First-principles data

Within r2SCAN on r2SCAN+rVV10 geometries, a C atom (in C4H8O; bonded to 2 H and 2 C; one of 2 alike) of reacted butanal (turned into C4H9O2 (with OH from the slab, on Ti)) on hydroxylated anatase TiO$_{2}$ (001) facet with 4.7 singly coordinated OH groups per nm² (adsorbed at a surface density of 0.78 × 10¹⁴ per cm²) (remark: the real surface's full reconstruction is left out; other products may be lower) is found to have a ground-state q$_{Bader}$(C) of 0.09 e, a net Bader charge of the core-ionized carbon atom, core-hole charge included of -1.06 e, a Bader electrons gained by the adsorbate upon core-hole creation (overestimates the charge transfer) of 0.14 and a max–min spread in initial-state C 1s chemical shifts among like atoms of 0.22 eV.
An O atom (bonded to 4 Hf at 2.09 to 2.69 Å; 2.5 Å from the defect's centre; 4.3 Å into the monoclinic HfO2(010) from the electrode's outer plane) at interstitial F (1.9 Å into the monoclinic HfO2(010) from the electrode's outer plane) in a stack of m-HfO$_{2}$(010) between Pt(111) electrodes was studied in LAK ΔSCF on r2SCAN geometries (remark: atoms' shifts narrowly missed their lab check; one small model of the interface; the oxide's binding energies are probably too high), where its O 1s XPS peak position in binding energy (E$_{F}$ = 0, calibrated to one measured peak) equals 530.13 eV.